Computed values

Calculations on interstitial Mo in wurtzite beryllium oxide with G₀W₀@r2SCAN + r2SCAN relaxation energies (remark: a lower state may be missing; less sure for a partly filled d or f shell; the host's gap may be too narrow; not converged with the cell's size; not checked against measurements) yield a (+/0) CTL above the VBM of 7.08 eV and a (0/2−) CTL above the VBM of 9.18 eV.
With scalar-relativistic MP2, we obtain for the Al + Au system (two neutral atoms in free space) (lowest electronic state found, classical scattering by the repulsive part of the potential, by centre-of-mass energy) (remark: not checked against measurements) a σ<sub>m</sub> at 100 eV of 4.00 Å² and a σ<sub>m</sub> at 300 eV of 2.48 Å².
Calculations on an O atom (bonded to 2 In and 1 Ga; 3.68 Å from the defect) at an O vacancy (charge +2; the missing O was bonded to 1 In and 2 Ga; nearest metals In at 2.1 Å, Ga at 2.3 Å, Ga at 2.5 Å, Ga at 2.6 Å and Ga at 3.5 Å) in amorphous In-Ga-Zn oxide (In:Ga:Zn = 2:3:1) with r2SCAN (remark: such values missed their lab check; a learned potential made the glass) yield a NQCC C_Q for ¹⁷O of 4.98 MHz and an EFG asymmetry parameter η of 0.56.
With HSE06, we obtain for Gd on the La site in hexagonal lanthanum oxide (remark: this charge state isn't settled) a nearest-neighbour Gd–O distance, charge state -2 of 2.23 angstrom and a Gd displacement from the ideal lattice site, charge state -2 of 0.09 angstrom.
With ωB97M-V//ωB97X-D3(BJ), we obtain for gaseous PH2(OSiMe3) (name: (trimethylsiloxy)phosphine) (remark: not checked against measurements) an IE_v of 9.44 eV and an ionization energy (adiabatic) of 8.36 eV.
With HSE06, we obtain for Vac<sub>Hf</sub>-mediated Ti<sub>Hf</sub> diffusion in ferroelectric orthorhombic hafnium oxide (path: the lowest for long-range travel along one line, charge -4) (remark: not checked against measurements) an E<sub>m</sub> of 2.54 eV.
Calculations on La on the Mo site in 2H-molybdenum diselenide with DD-RSH-CAM (remark: less sure for a partly filled d or f shell; a charge may not be stable; this method missed its lab check) yield a (2−/3−) CTL above the VBM of 1.24 eV and a (2−/3−) CTL below the CBM of 0.14 eV.
With LDA, we obtain for tetragonal ZrO<sub>2</sub>:Al,Ta (P42/nmc, 6.25% Al and 6.25% Ta relative to all cations) (stress-free, one quasi-random Zr28Al2Ta2O64 cell) (remark: not checked against measurements) a shortest cell edge in the pseudocubic setting of 5.006 angstrom, an intermediate pseudo-cubic cell parameter of 5.014 angstrom and a longest pseudocubic lattice parameter of 5.131 angstrom.
Calculations on CH<sub>3</sub>CHCH adsorbed on the Al-terminated RuAl(100) surface with r2SCAN+rVV10//rev-vdW-DF2 (remark: the same calculation in rev-vdW-DF2 missed its lab check) yield a reaction energy of formation from gaseous CH<sub>4</sub> and gaseous H<sub>2</sub> of 3.07 eV.
With HSE06-D3(BJ)//r2SCAN+rVV10, we obtain for the reaction [C4H9O3P]H* + HfCl4 → [C4H9O3P]HfCl3* + HCl at a full inhibitor layer of butylphosphonic acid (bound by BuPO3H2 + OH* → PC4H10O3* + H2O; 5.4 per nm²), less one molecule per cell, on amorphous Al2O3 with 7.2 OH per nm² (1.11 nm² cell) (remark: not checked against measurements; one patch of a glass that a learned potential made; the reference layer relaxed to a lower form; the slab has a lower form) an apparent barrier (transition state vs. separated reactants) of -0.13 eV and a transition-state energy relative to the adsorbed state of 0.72 eV.
Calculations on the gas-phase protolysis ScCp3 + HI → ScCp2I + CpH with PBE0-D3(BJ)//ωB97X-D3(BJ) (remark: the same calculation in ωB97M-V missed its lab check on transition metals' reaction enthalpies) yield a 298 K reaction enthalpy of -100.5 kJ mol⁻¹.
Calculations on the gas-phase reaction SiF(CH3)3 → SiF(CH2)(CH3) + CH4 with PBE0-D3(BJ) (remark: the same calculation in ωB97M-V missed its lab check on main-group barriers) yield an activation enthalpy at 298 K (one step) of 356.1 kJ mol⁻¹ and a single-step activation entropy at 298 K and 1 bar of 11 J/(mol K).
With transition-state theory on rev-vdW-DF2//r2SCAN+rVV10, we obtain for RuO4 adsorbed on bare tetragonal W2N(001), of the β-Mo2N type (1.46 nm² cell) (remark: not checked against measurements; its electronic state is in doubt; the slab has a lower form) an Arrhenius parameter E<sub>a</sub> of molecular desorption at 250 °C of 10.02 eV, a log10 of the first-order rate constant for molecular desorption in s⁻¹ at 150 °C of -101.0, a log10 of the first-order rate constant for molecular desorption in s⁻¹ at 250 °C of -78.2, a log10 of the first-order rate constant for molecular desorption in s⁻¹ at 350 °C of -62.7 and a log10 of the first-order rate constant for molecular desorption in s⁻¹ at 450 °C of -51.5.
With r2SCAN + T-matrix and Boltzmann transport, we obtain for interstitial C in diamond-cubic germanium in Fd-3m, cubic (charge +1, 1 unpaired electron, no free-carrier scattering, 1e20 defects/cm³, 300 K, relaxation-time approximation) (remark: this method missed its lab check on dopants that give free carriers; leaves out scattering by the defect's spin or reorientation; rough, as its electronic state depends on the k-points) a frequency below which phonons contribute 50% of κ<sub>L</sub> of 1.0 THz and a mean free path below which phonons carry 50% of the heat of 610 nm.
Calculations on yttrium platinum phosphide (YPtP) in P-6m2, hexagonal (r2SCAN structure) with HSE06 yield an areal ballistic conductance for transport normal to the (0001) plane of 0.395 ×10¹⁵ S/m², an areal ballistic conductance for transport normal to the (10-10) plane of 0.374 ×10¹⁵ S/m², an areal ballistic conductance for transport normal to the (11-20) plane of 0.370 ×10¹⁵ S/m² and an areal ballistic conductance for transport normal to the (10-11) plane of 0.429 ×10¹⁵ S/m².
With ωB97M(2) with measured sublimation enthalpies and rev-vdW-DF2's formation energy of the solid, we obtain for the reaction IrCp(CO)2(g) + 2 Al(CH3)3(g) → IrAl(s) + Al(CH3)2Cp(g) + C2H4(g) + 2 CO(g) + 2 CH4(g) (remark: the same calculation in ωB97M-V missed its lab check) a reaction enthalpy ΔH at T = 298 K of -0.71 eV.